Simulation summary

Formula & Symmetry & Case & Functional & Remark & Result \\
\hline
antiparallel bilayer PtS$_2$ sliding from AbC AcB to AbC BaC stacking & - & ε$_{xx}$ = ε$_{yy}$ = -2%, atomic planes listed from the bottom, A/B/C for anions and a/b/c for cations & DFT-LDA & not checked against measurements & energy per unit length of a shear soliton (FK model) 0.964 eV/nm; E$_{DW}$ (tensile wall, FK model) 1.660 eV/nm; tensile domain-wall width w from the Frenkel-Kontorova (FK) model 4.64 nm \\
the reaction Pt(MeCp)(CH3)3(g) + SiH4(g) → PtSi(s) + cyclo[C(CH2)CHCHCHCH](g) + 3/2 C2H4(g) + 4 H2(g) & - & - & rev-vdW-DF2 & this method missed its lab check, putting depositions too far uphill & ΔE$_{rxn}$ (electronic) 0.08 eV; thermodynamic driving force as ΔG of reaction at 200 °C, each gas at 1 bar -3.07 eV; thermodynamic driving force as ΔG of reaction at 300 °C, each gas at 1 bar -3.61 eV; thermodynamic driving force as ΔG of reaction at 400 °C, each gas at 1 bar -4.16 eV \\
isolated Ne⁰–Sn⁰ atom pair & - & energies in the center-of-mass system, collision at zero impact parameter, lowest state found & scalar-relativistic Hartree-Fock & not checked against measurements & r$_{min}$ at 1 eV 2.117 Å; r$_{min}$ at 3 eV 1.794 Å; r$_{min}$ at 10 eV 1.486 Å; r$_{min}$ at 30 eV 1.237 Å; r$_{min}$ at 100 eV 0.979 Å; r$_{min}$ at 300 eV 0.727 Å \\
4H-SiC & - & O$_{\mathrm{i}}$–F$_{\mathrm{C}}$ center, 4H polytype, charge 0, spin 1/2, on the quasi-cubic site of C, about Cs symmetry, nucleus: Si with 4 C at 1.88 to 1.92 Å, 2.85 Å from the atom with the most spin, mean of 2 alike & PBEsol on HSE06 geometries & probably depends on the cell's size; the isotropic part lacks core polarization & isotropic hyperfine interaction with the ²⁹Si nucleus -27.5 MHz; silicon-29 dipolar hyperfine coupling constant (A∥ − A$_{iso}$)/2 -2.26 MHz \\
free-standing rs-GaN(100) (bulk space group Fm-3m, thickness of 12 cation layers) & - & zero adsorbate coverage & r²SCAN+rVV10 & not checked against measurements; the k-mesh can miss a band edge & electron affinity from the bulk CBM, averaged over both surfaces 3.77 eV \\
CH$_2$CHC(ads) on NiSi(111) with Ni/Si termination & - & - & r²SCAN+rVV10//rev-vdW-DF2 & the same calculation in rev-vdW-DF2 missed its lab check & ΔE$_f$ [CH$_4$(g)/H$_2$(g) reference] 3.13 eV \\
L12 InPt$_3$ & - & relaxed using the r2SCAN functional & LAK + Boltzmann transport with a constant mean free path & the same calculation in r2SCAN missed its lab check & apparent charge-carrier density from the modulus of the mean Hall constant at 295 K 2.35 ×10²² cm⁻³; Hall mobility μ$_H$ at 295 K per nanometer of mean free path 2.71 cm2/V·s \\
reaction Ru(acac)2(CO)2* → Ru(acac)(CO)2* + acac* on Ru/Si-terminated CsCl-type RuSi(110) & - & acac: acetylacetonate & harmonic transition-state theory on r²SCAN+rVV10//rev-vdW-DF2 & the same calculation in rev-vdW-DF2 missed its lab check on barriers; DFT didn't follow the whole path & log10 k$_{fwd}$ (s⁻¹) at 200 °C 6.6; log10 k$_{fwd}$ (s⁻¹) at 300 °C 7.7; log10 k$_{fwd}$ (s⁻¹) at 400 °C 8.4; log10 k$_b$ (s⁻¹ per site, unit coverages) at 300 °C -7.1; base-10 logarithm of the reactive sticking coefficient at 300 °C -2.9 \\
Mo(110) with 3.6×10¹⁴ F/cm² on its terrace & - & etch step *MoOF3 + *F → MoOF4(g) (the Mo is an adatom, and takes F from the terrace), 1.12 nm^2 surface supercell & r²SCAN+rVV10 & not checked against measurements & ΔE$_{rxn}$ with the product adsorbed in its lowest-energy form found 0.55 eV \\
isolated In⁰–Ba⁰ atom pair & - & energies in the center-of-mass system, collision at zero impact parameter, lowest state found & scalar-relativistic ωB97M-V & not checked against measurements & r$_{min}$ at 1000 eV 0.739 Å; r$_{min}$ at 3000 eV 0.532 Å \\
single Ru adatom on the W(110) surface alloy with 25 at.% Au in the outermost layer & - & - & transition-state theory on r²SCAN+rVV10 & not checked against measurements; the adatom is metastable, as it's lower once it enters or rearranges the surface; the added element's arrangement is assumed & single-path hopping rate in the most favorable direction at 25 °C 2.2e-18 s⁻¹; single-path hopping rate in the most favorable direction at 100 °C 2.5e-12 s⁻¹; single-path hopping rate in the most favorable direction at 250 °C 2e-05 s⁻¹; single-path hopping rate in the most favorable direction at 400 °C 0.13 s⁻¹ \\
F out-diffusion at the Al(111) surface & - & 2.0 F/nm², most stable site at 2.15–4.3 Å depth → most stable site at depth ≤ 2.15 Å & RPBE on rescaled rev-vdW-DF2 geometries & not checked against measurements & overall electronic energy barrier (w/o ZPVE) 0.56 eV \\
the gas-phase ion-pair formation e⁻ + SiMe2(NHSiMe3) → SiMe2⁻ + NHSiMe3⁺ (rearranged) + e⁻ & - & - & r²SCAN-D4//ωB97X-D3(BJ) & not checked against measurements & thermodynamic threshold (T = 0 K) 8.95 eV \\
amorphous In-Zn oxide (In:Zn = 1:1) & - & O atom (bonded to 2 In and 2 Zn; 2.87 Å from the defect) at an O vacancy (charge 0; the missing O was bonded to 3 In and 1 Zn; nearest metals Zn at 1.9 Å, In at 2.1 Å, In at 2.2 Å, In at 2.7 Å and Zn at 3.3 Å) & LAK on r²SCAN geometries & such values missed their lab check; a learned potential made the glass; the structure isn't a minimum in HSE06; it may ionize in a larger cell & ¹⁷O quadrupole coupling constant (C_Q) 0.96 MHz \\
aqueous species Pt(NO$_3$)(H$_2$O)$_3$⁺ & - & square planar, singlet, ligand bound by 1 O; ligand, in any protonation state: nitrate & B3LYP-D4/C-PCM with 12 explicit outer waters & - & average Pt–O(ligand) bond length 2.039 Å; d$_{avg}$(Pt–OH₂) 2.040 Å; total number of HBs donated to the outer solvating waters 5; number of H-bonds accepted by the solute from the outer waters 4 \\
clean TiN(100) surface & - & inhibitor layer of hexafluoroacetylacetone (enol) (bound by Hhfac → C5HO2F6* + ½ H2), simulation cell cross-section 1.78 nm² & r²SCAN+rVV10 & this method missed its lab check on layers' densities and losses; the full layer is bonded otherwise than a lone molecule & number of molecules per unit area at saturation (until sites run out or further molecules gain over 2.0 eV less than the first) 2.8 molecules per nm² \\
amorphous InGaZnO4 of low density (4.75 g/cm³) & - & O atom (bonded to 1 In and 2 Ga; 2.93 Å from the defect) at an O vacancy holding one H (charge +1; as H on metal; the missing O was bonded to 1 In, 2 Ga and 1 Zn; nearest metals Ga at 1.9 Å, Ga at 2.2 Å, In at 2.3 Å, Zn at 2.5 Å and Ga at 3.0 Å) & HSE06 on r²SCAN geometries & such values missed their lab check; a learned potential made the glass & ¹⁷O quadrupole coupling constant (C_Q) 5.98 MHz \\
hydroxylated rutile SnO2(110), with 4.7 terminal OH and 4.7 bridging OH per nm² & - & reaction O-H* + O-Sn(NMe2)3* → (O)2Sn(NMe2)2* + HNMe2 (later ligand exchange; following O-H* + Sn(NMe2)4 → O-Sn(NMe2)3* + HNMe2; the grafted Sn is bonded to one O and one OH of the surface), 1.29 nm² cell & rev-vdW-DF2//r²SCAN+rVV10 & not checked against measurements; sensitive to the slab's thickness & ΔE$_{rxn}$ (separated products, best site found) 0.34 eV \\
Si (Fd-3m) with C on 1.85% of the Si sites (9.2×10²⁰ cm⁻³) & - & periodic array of neutral dopants, at the undoped r2SCAN lattice, no spin-orbit coupling & LAK on r²SCAN geometries & not checked against measurements & doping-induced shift of the lowest level of the split conduction band edge -0.013 eV; spectral weight of the lowest sublevel of the split CBM 88 %; energy shift on doping of the second-lowest component of the split conduction band minimum 0.186 eV; spectral weight of the second-lowest sublevel of the split CBM 9 % \\
gas-phase dissociative ionization e⁻ + ZnMe2(PH3) → ZnMe(PH3)⁺ + CH3 + 2 e⁻ & - & - & B2GP-PLYP-D3(BJ)//ωB97X-D3(BJ) & not checked against measurements & thermodynamic threshold (T = 0 K) 8.30 eV \\
V_O near the a-HfO$_2$/a-In$_3$GaZn$_2$O$_8$ interface & - & a-In$_3$GaZn$_2$O$_8$ side of interface 1, d = 2.9 Å & HISS & one site in one model; the glass itself may hold the carrier; includes a wider rearrangement of the stack; a lower structure may be missing; the same calculation in HSE06 missed its lab check & ε(+2/0) − E$_{VBM}$, a-In$_3$GaZn$_2$O$_8$ 3.14 eV \\
H-loss channel forming CHCN⁻ in DEA to gaseous CH$_2$CN & - & parent molecule: cyanomethyl radical & r²SCAN-D4//ωB97X-D3(BJ) & not checked against measurements & thermodynamic threshold (T = 0 K) 2.38 eV \\
short-circuited MoN(0001)/Hf$_{0.5}$Zr$_{0.5}$O$_2$(001)/MoN(0001) capacitor with a polar Pca2_1 film and Mo-terminated electrodes & - & thickness = 8 cation planes, ordered alloy configuration, misfit strain applied to the NiAs-type MoN electrodes, abrupt interfaces and a single domain assumed, polarization w.r.t. nonpolar cubic fluorite & spin-polarized r²SCAN+rVV10 on geometries relaxed without spin & the same calculation in HSE06 missed its lab check; the electrode is strained by up to 8.1% & φ$_{Bn}$ at the interface where P points from the electrode into the film 1.36 eV; Φ$_n$ (P pointing toward the interface) 2.03 eV; p-type Schottky barrier with polarisation pointing away from the interface 3.26 eV; hole injection barrier at the electrode to which the polarization points 2.59 eV \\
GaMe3 adsorbed on hydroxylated monoclinic HfO2(-111), with 2.3 terminal OH, 2.3 bridging OH and 2.3 H2O per nm² & - & coverage 0.76 per nm², intact & ωB97M-V//r²SCAN+rVV10 & not checked against measurements; a bond of the surface opens & adsorption energy E$_{ads}$ (negative = exothermic) -1.07 eV \\
a-TiO$_2$ (4.1 OH/nm²) & - & reaction O-H* + Mo(MeCp)(CO)2(NO) → O-Mo(CO)2(NO)* + MeCpH (Mo(MeCp)(CO)2(NO) = dicarbonyl(methylcyclopentadienyl)(nitrosyl)molybdenum), 1.46 nm² periodic slab, gas held at 10 Pa & transition-state theory on optB88-vdW//r²SCAN+rVV10 & r2SCAN+rVV10 missed its lab check on sticking probabilities; one patch of a glass that a learned potential made & k$_B$ T² d ln k/dT for the reaction from the adsorbed state at 250 °C 0.89 eV; base-10 logarithm of the unimolecular rate constant from the adsorbed state in s⁻¹ at 250 °C 4.2; log k$_b$ (base 10, backward reaction, s⁻¹) at 250 °C 7.8; decadic logarithm of the reaction probability per incident molecule at 250 °C -5.3 \\
wurtzite AlN with 16.7% In on the cation sublattice & - & film orientation (0001), 0% biaxial strain, Al$_{40}$In$_8$N$_{48}$ simulation cell, one quasi-random structure & DFT (PBEsol) & not checked against measurements & static k value perpendicular to the c-axis at fixed strain 8.95; static k value along c at fixed strain 10.43 \\
TiSi$_2$ & Fddd, no. 70 & O$_{\mathrm{i}}$, in equilibrium with O$_2$ at 1 bar, compound phases excluded & r²SCAN+rVV10 on rescaled r²SCAN geometries & not checked against measurements; beyond the dilute limit, so only a formal value & log10 of the oxygen solubility (atoms per host atom) at 100 °C 10.5; log10 of the oxygen solubility (atoms per host atom) at 400 °C 3.8; log10 of the oxygen solubility (atoms per host atom) at 800 °C 0.8 \\
zinc-blende Si$_{0.5}$Ge$_{0.5}$ & F-43m, no. 216 & v$_{\mathrm{Si}}$–B$_{\mathrm{Ge}}$ center, ordered phase of the alloy, minimum-energy defect configuration at each q & DD-r²SCAN & not checked against measurements & Ω$_{rel}$ at q = 0 -22.1 Å³; minimum dE_f/dε over defect orientations for biaxial tensile strain in the (001) plane, charge state 0 125 meV/%; (dE_f/dε_∥)_max over orientations, (001) biaxial strain, tension positive, q = 0 215 meV/%; minimum ∂E$_{form}$/∂ε over orientations, uniaxial tension along [110] with lateral relaxation, charge state 0 22 meV/%; dE_f/dε for uniaxial stress ∥ [110] (ε > 0 in tension, q = 0, max. over orientations) 185 meV/% \\
the gas-phase abstraction CoCl2 + H → CoCl + HCl & - & - & PW6B95-D3(BJ)//ωB97X-D3(BJ) & the same calculation in ωB97M-V missed its lab check on transition metals' reaction enthalpies & Δ$_r$H(298 K) -33.9 kJ mol⁻¹ \\
gas-phase dissociation Si(OH)(OMe)2 → Si(OMe)2 + OH & - & - & CCSD(T)//ωB97X-D3(BJ) & not checked against measurements & bond dissociation energy at 0 K 3.36 eV \\
isolated Zr⁰–Re⁰ atom pair & - & pair energy minus the sum of the isolated-atom energies, lowest state found & scalar-relativistic MP2 & not checked against measurements & interaction energy ΔE$_{int}$ at 0.7 Å 1034.5 eV; interaction energy ΔE$_{int}$ at 0.8 Å 613.3 eV; interaction energy ΔE$_{int}$ at 0.9 Å 366.0 eV; interaction energy ΔE$_{int}$ at 1 Å 219.1 eV \\
aqueous cleavage of the Si-N bond of Si(NH2)3-NHSiH3 (a cluster model of silicon nitride) by H2O2 (keeping its O-O bond) & - & 3 additional explicit water molecules, 1 M etchant, associative mechanism & PBE0-D3(BJ)/SMD//B3LYP-D4 & this method missed its lab check; ωB97M-V's Si-N barriers are far below those from measured etch rates & Gibbs free energy barrier at 25 °C (largest rise from the reactants or any preceding minimum) 51.7 kJ mol⁻¹; log10 of the reaction rate per bond in 1/s from the Eyring equation at 25 °C with 1 M etchant 3.7 \\